Q: What does HSE06 (partly with r²SCAN force constants) + T-matrix and Boltzmann transport give for Ga on C's site in 3C-SiC [F-43m] (charge +1, 2 unpaired electrons, no free-carrier scattering) (remark: the same calculation in r2SCAN missed its lab check on dopants that give free carriers; the defect's scattering is probably a little low; leaves out scattering by the defect's spin or reorientation; may not be converged in the phonon mesh; rough, as its electronic state depends on the k-points)?
A: The lattice thermal conductivity at 300 K (1e17 defects/cm³) is 534 W/(m K), the lattice thermal conductivity at 300 K (1e18 defects/cm³) is 491 W/(m K), the lattice thermal conductivity at 300 K (1e19 defects/cm³) is 356 W/(m K) and the lattice thermal conductivity at 300 K (1e20 defects/cm³) is 173 W/(m K).

Q: What does r²SCAN molecular dynamics give for the recoil ejection of Si from the surface of α-cristobalite SiO2(101) surface with 4.9 Cl atoms per nm² (kick along the outward normal to the Si atom, which has 4 Si-O bonds to the surface and lies 3.37 Å below the highest atom, 1.63 nm² cell at 0 K, one trajectory after a recoil of 28.59 eV, the departing fragment being the kicked atoms with any ligands that hung on them, less any that have broken away)?
A: The greatest force pulling the departing fragment back is 13.54 eV/Å and the rise of the departing fragment at the greatest force is 0.54 Å.

Task: estimate the r²SCAN+rVV10 result for a top Al atom (originally bonded to 3 O) carrying 3 Cl and 2 NMe3 (the surface has 3 H on its O atoms) on clean α-Al2O3(0001) (1.37 nm² surface cell) (remark: a state may be metastable).
Answer: Bader charge of the Al atom 2.48 e, total Bader charge of the ligands -2.46 e, outward displacement of the Al atom 3.81 Å and number of the Al atom's remaining bonds to the surface 0

Task: estimate the r2SCAN meta-GGA result for a Zn atom (bonded to 4 O; 3.98 Å from the defect) at an O vacancy with one H 2.3 Å away (charge +1; as H on metal; the missing O was bonded to 1 In, 1 Ga and 2 Zn; the metals nearest to the vacant site are Ga at 2.0 Å, Zn at 2.2 Å, Zn at 2.4 Å, In at 3.0 Å and Ga at 3.1 Å) in InGaZnO4 in the amorphous phase (remark: such values missed their lab check; a learned potential made the glass).
Answer: quadrupole coupling C_Q of ⁶⁷Zn 16.3 MHz and field-gradient asymmetry η 0.38

Q: What does LAK ΔSCF on r²SCAN geometries give for a Si atom (bonded to 3 O at 1.61 to 1.67 Å and 1 Si at 2.51 Å; 1.2 Å from the defect's centre; 3.5 Å into the amorphous SiO2 from the electrode's outer plane) at an O vacancy (3.8 Å into the amorphous SiO2 from the electrode's outer plane) in a stack of Ru(0001)/a-SiO2/Ru(0001) stack with 1.1 extra O atoms per nm² (remark: atoms' shifts narrowly missed their lab check; one small model of the interface; the frozen core made Si's shifts 12% too large in test molecules)?
A: The core-level Si 2p binding-energy shift (relative to the same atom without the defect) is -0.90 eV.

Task: estimate the r²SCAN-D4//ωB97X-D3(BJ) result for the Nb(CH3)2F3···Al(CH3)2F product complex formed by gas-phase ligand exchange between Nb(CH3)F4 and Al(CH3)3 (S = 0) (remark: not checked against measurements).
Answer: enthalpy at 298 K relative to the separated reactants -136.7 kJ/mol

Q: What does LDA on r²SCAN+rVV10 geometries give for a free-standing α-Al2O3(0001) slab (corundum, R-3c) with 7 cation layers (indexed on a 4.8 × 4.8 × 13.0 Å cell, 2×2 supercell, clean, 1 La substituting for Al per 78 Å² cell in the outermost cation layer) (remark: not checked against measurements)?
A: The solution energy (taking up hexagonal La2O3 and giving off corundum) is -0.303 eV per La and the change on doping in the vacuum-level step (face near the dopants minus far face) is -1.35 eV.

Task: estimate the TASK result for an unsaturated bond on a Ge atom bonded to three other Ge atoms, close to the interface of SiO2 on Ge(001) (1.0 Å deep in Ge, measured from interface 2) (remark: one site in one model; one charge is only metastable; the same calculation in HSE06 failed its lab check on Si and SiC).
Answer: transition level above valence band of Ge (+1/0) -0.73 eV and transition level above valence band of Ge (0/-1) -0.19 eV

Q: What does HSE06 on r²SCAN geometries give for a Zn atom (bonded to 5 O at 1.92 to 2.33 Å) in amorphous In-Ga-Zn oxide (In:Ga:Zn = 1:1:2) (defect-free, quenched sample 8) (remark: such values missed their lab check; a learned potential made the glass)?
A: The quadrupole coupling C_Q of ⁶⁷Zn is 23.4 MHz.

Q: What does RPBE//rev-vdW-DF2 give for the breakup of surface-bound (CH3)2NNH2 into adsorbed N(CH3)2 and NH2 fragments on the (0001) face of ruthenium already carrying 9.8 NH per square nanometer (surface cell area 1.02 nm²) (remark: the layer rearranges into a higher form than its reference, and a lower one may exist; it binds differently on the clean surface)?
A: The energy of the transition state less that on the clean surface, both relative to the gas is 1.92 eV.

Q: What does RPBE//rev-vdW-DF2 give for the reaction Mo(C6H6)2* → Mo(cyclo[CCHCHCHCHCH])(C6H6)* + H* on Si-terminated tetragonal MoSi2(112) precovered with 19.4 Mo per nm² (surface cell area 1.65 nm²) (remark: the barrier may be far too high, as the path may not begin at the reactant's lowest pose; the surface itself rearranges)?
A: The energy of the transition state relative to the gas-phase reactant is -2.02 eV.

Task: estimate the r²SCAN+rVV10 on r²SCAN geometries result for iron interstitial in hydrogenated SiCN glass, 39 at.% hydrogen (defect charge 0, ensemble average over cells) (remark: not checked against measurements; the glass is a bond-switching model; charge or spin leaves the guest in some cells; an electronic state is unsure).
Answer: barrier to migrate 10 Å from its lowest site 2.45 eV

Task: estimate the HSE06 ΔSCF on r²SCAN+rVV10 geometries result for a C atom (in C2H6Ga; bonded to 3 H and Ga) of reacted GaMe3 (split into C2H6Ga (on Al and F) and CH3 (on Al)) on AlN(0001) with 3/4 ML of F (1 ML = one per top-layer Al atom) (surface concentration Γ = 1.00 nm⁻²) (remark: its lab check passed, but had no case like this; the slab has an unscreened polarization field; the slab's own field lowers the top's lines by roughly 0.55 eV against the substrate's; other products may be lower).
Answer: core-level C 1s binding energy (from the vacuum level of the adsorbate-free surface, calibrated to one measured line) 289.95 eV

Q: What does r²SCAN+rVV10 give for a 4-atom Pd cluster on bare TaC(100) (lowest heaped or upright form)?
A: The shortest Pd-Pd distance within the cluster is 2.60 Å, the shortest distance to a surface C atom is 1.99 Å, the net Bader charge on the cluster is -0.97 e, the net Hirshfeld spin moment on the cluster is 0.0 μB and the adhesion energy against the free cluster frozen in this shape (positive if bound) is 9.10 eV.

Q: What does HSE06 hybrid DFT give for the complex formed by Li incorporated on the Ga sublattice and F at an interstitial site in hexagonal gallium nitride (spin magnetic moments of 0 and 1 μB in charge states +1 and 0, respectively) (remark: the same atoms are lower as another defect; the spin is unsure; may be a broken-symmetry spin state; such values missed their lab check)?
A: The effective phonon energy (charge +1, along the +1/0 configuration coordinate) is 28 meV, the relaxation energy (charge 0, from the geometry of charge +1) is 0.77 eV, the Huang Rhys factor (charge 0, from the geometry of charge +1) is 22 and the effective phonon energy (charge 0, along the +1/0 configuration coordinate) is 31 meV.

Q: What does LAK ΔSCF on r²SCAN geometries give for an O atom (neighbours Zn at 1.93 Å (which has 4 O), Ga at 1.94 Å (4 O), Ga at 1.96 Å (5 O); 3.5 Å from the defect) at interstitial H (charge -1; as H on metal; nearest metals Ga at 1.5 Å, Zn at 2.1 Å, Ga at 2.7 Å, Zn at 2.9 Å and Ga at 3.1 Å) in amorphous Ga-Zn oxide (Ga:Zn = 1:1) (remark: not checked against measurements; a learned potential made the glass; usually not the lowest form at this charge; without the cell's charged background, about 0.2 eV higher per unit of positive charge)?
A: The core-level O 1s binding-energy shift (relative to its element's mean in the defect-free film) is -0.70 eV.

Task: estimate the r²SCAN with HSE06 band edges result for Sc on Zr's site in HfZrO4 [P21] (an ordered alloy, in the growth that favours it most, with chemical potentials relative to the elements of -8.01 eV for Sc and -9.04 eV for Zr) (remark: not checked against measurements).
Answer: formation energy with Fermi level at valence band top (charge +1) 0.75 eV, formation energy with Fermi level at valence band top (charge -1) 2.50 eV and formation energy with Fermi level in mid gap -0.35 eV

Task: estimate the r²SCAN+rVV10 result for the band of the rock of PH2 bonded to Si (one mode per cell) at the reacting site after the step PH3(g) → PH2* + H* (at the two atoms of one dimer (bare Si and bare Si)) on Si0.25Ge0.75(001)-2×1 (clean) (cell area 2.5 nm²) (remark: the product may have lower forms).
Answer: harmonic wavenumber 690 cm-1 and harmonic wavenumber with D in place of H 509 cm-1

Q: What does r²SCAN+rVV10 give for Pt on Mg's site in Mg3CdTe4 [P-43m] (an ordered alloy) (remark: this charge state isn't settled)?
A: The distance from the Pt atom to its nearest neighbour, Te (charge +2) is 2.61 Å, the displacement of the Pt atom from the lattice site (charge +2) is 0.11 Å, the distance from the Pt atom to its nearest neighbour, Te (charge +1) is 2.62 Å, the displacement of the Pt atom from the lattice site (charge +1) is 0.25 Å, the distance from the Pt atom to its nearest neighbour, Te (charge 0) is 2.65 Å and the displacement of the Pt atom from the lattice site (charge 0) is 0.25 Å.

Q: What does r2SCAN meta-GGA give for the bound N–vacancy pair, with the vacancy on the Ti site, in orthorhombic titanium disilicide (TiSi2) [No. 63] (N with 3 Si and 1 Ti neighbors)?
A: The shortest N-Si distance is 1.75 Å, the shortest N-Ti distance is 2.17 Å and the distance of N from the nearest ideal Ti site (a vacated one) is 1.62 Å.

Q: What does binary-encounter-Bethe (BEB) theory on Hartree-Fock orbitals with an ωB97M-V threshold give for gaseous CoS (name: cobalt monosulfide) (remark: not checked against measurements)?
A: The electron-impact ionization rate coefficient (Maxwellian electrons, kT = 2 eV) is 6e-16 m³/s, the electron-impact ionization rate coefficient (Maxwellian electrons, kT = 3 eV) is 3.6e-15 m³/s, the electron-impact ionization rate coefficient (Maxwellian electrons, kT = 5 eV) is 1.7e-14 m³/s and the electron-impact ionization rate coefficient (Maxwellian electrons, kT = 10 eV) is 6.9e-14 m³/s.

Q: What does r2SCAN meta-GGA give for S on O's site next to Sc on Hf's site in monoclinic HfO2 [P21/c] (charge -1, on the O site with 3 Hf at 2.04 to 2.14 Å)?
A: The Bader charge of O (one atom 2.3 Å from the defect's centre, the lower in value of 2 sorts there) is -1.35 e, the Bader charge of O (mean over 2 atoms 2.3 Å from the defect's centre, the higher in value of 2 sorts there) is -1.29 e, the Bader charge of O (one atom 2.4 Å from the defect's centre) is -1.34 e, the Bader charge of O (one atom 2.9 Å from the defect's centre) is -1.36 e, the Bader charge of Hf (one atom 3.0 Å from the defect's centre, the lower in value of 2 sorts there) is 2.58 e and the Bader charge of Hf (one atom 3.0 Å from the defect's centre, the higher in value of 2 sorts there) is 2.64 e.

Task: estimate the PBEsol ΔSCF on r²SCAN+rVV10 geometries result for a C atom (in C2H5; bonded to 3 H and C; one of 2 alike) of reacted AlEt3 (split into C2H5Al (on Pd) and 2 × C2H5 (on Pd)) on pristine palladium (111) substrate (surface concentration Γ = 0.95 nm⁻²) (remark: its lab check passed, but had no case like this; other products may be lower).
Answer: core-level C 1s binding energy (from the Fermi level, calibrated to one measured line) 283.87 eV

Q: What does HSE06-D3(BJ)//r²SCAN+rVV10 with a CCSD(T) cluster correction give for the reaction NH2* → NH* + H* (decomposition of an adsorbed fragment; the group's H moves to a surface C atom that is two bonds from its site) at two neighbouring top atoms (C-NH2 and bare C) on otherwise H-covered diamond(111) surface (0.88 nm² supercell) (remark: r2SCAN+rVV10 missed its lab check on barriers)?
A: The activation barrier is 1.50 eV and the reverse barrier is 1.52 eV.